Computed values

Task: estimate the HSE06 on r2SCAN geometries result for 4H-SiC (P63mc) with Mg on 1.56% of the Si sites (7.6×10²⁰ cm⁻³) (periodic array of neutral dopants, site beside 4 C (quasi-cubic), at the undoped r2SCAN lattice, site symmetry 3m, no spin-orbit coupling) (remark: not checked against measurements; another form is close in energy, and other methods may prefer it).
Answer: theoretical mean energy of the second-lowest minority-spin impurity band in the gap above the valence band edge 0.78 eV, theoretical lower edge of the second-lowest minority-spin impurity band in the band gap relative to the VBM 0.64 eV, theoretical E_top − E_VBM of the second-lowest minority-spin impurity band in the gap 0.91 eV, band filling of the second-lowest minority-channel impurity band inside the gap 3 %, share of the second-lowest minority-spin impurity band in the gap residing on Mg 5 % and projection of the second-lowest minority-spin in-gap impurity band onto the atoms adjacent to Mg 44 %